Computed values

crystal & symmetry & method & remark & result \\
\hline
Zn7STe6 & I-4m2 & mBEEF & doubtful: it includes the strain energy of another functional's geometry & formation energy -0.55 eV/atom \\
orthorhombic Be2GeSiAs4 & No. 40 & DFT-PBEsol & - & volume 19.3 Å³/atom \\